First-principles data

Formula & Case & Theory & Remark & Atom-projected weight of Ta at the conduction band edge EC [%] & Minority-minus-majority spin splitting of the conduction band minimum (CBM) [eV] \\
\hline
Ta_Ga-doped α-Ga2O3 (R-3c) at 6.25% Ga-site occupancy (2.6×10^21 cm^-3) & periodic array of neutral dopants, at the undoped r2SCAN lattice, no spin-orbit coupling & r²SCAN & not checked against measurements; dopant states pin the Fermi level, so the carrier count is an estimate & 1.2 & 0.048 \\